Formula; Symmetry; Method; Result
monoclinic Y5Ir; C2/m, no. 12; DFT (r2SCAN); energy of formation -0.30 eV per atom
YCrNpO6; P-31c; DFT (r2SCAN); volume 13.0 Å³ per atom
orthorhombic Rb4KBr5; Immm, no. 71; r2SCAN+rVV10; "nearest neighbours (K–Br) 3.31 Å; nearest neighbours (Rb–Br) 3.39 Å"
monoclinic Li2FeO2; C2/m, no. 12; r2SCAN+U; "energy above hull 66 meV/atom; density 3.78 g/cm³"